First-principles data

r2SCAN+rVV10 gives rhombohedral ScSn<sub>6</sub>Te<sub>8</sub> in R-3 a ΔH<sub>f</sub> of -0.4 eV atom⁻¹.